Simulation summary

## Ta2NbC3 [P-3m1]
r2SCAN results
G-modulus: 226 GPa
tensile modulus: 551 GPa

## MnPd3 [P4/mmm]
r2SCAN results
G-modulus: 65 GPa
tensile modulus: 171 GPa

## Ba6ZrO8 [I4/mmm]
r2SCAN results
G-modulus: 45 GPa
tensile modulus: 114 GPa

## rock-salt lithium chloride
r2SCAN results
G-modulus: 24 GPa
tensile modulus: 58 GPa
lab value: shear modulus = 19.3 GPa, Young's modulus = 47.97 GPa (NaCl structure, polycrystal, 298 K, Voigt-Reuss-Hill average of single-crystal constants, from single-crystal elastic constants)

## Hf7SiO16 [P1]
r2SCAN+rVV10 results
G-modulus: 76 GPa
tensile modulus: 201 GPa

## Pd7In [Fm-3m]
r2SCAN results
G-modulus: 45 GPa
tensile modulus: 124 GPa

## CoTcSb2O6 [C2/c]
r2SCAN+U results
G-modulus: 49 GPa
tensile modulus: 122 GPa

## TaMoN [P4/nmm]
r2SCAN+rVV10 results
G-modulus: 189 GPa
tensile modulus: 475 GPa

## Sc5CN4 [I4/m]
r2SCAN+rVV10 results
G-modulus: 141 GPa
tensile modulus: 345 GPa

## DyZrSb [I4/mmm]
r2SCAN results
G-modulus: 46 GPa
tensile modulus: 115 GPa

## IrAl5 [I4/mcm]
r2SCAN results
G-modulus: 57 GPa
tensile modulus: 147 GPa

## 2H-cuprous aluminate [P6_3/mmc]
r2SCAN+U+rVV10 results
G-modulus: 89 GPa
tensile modulus: 231 GPa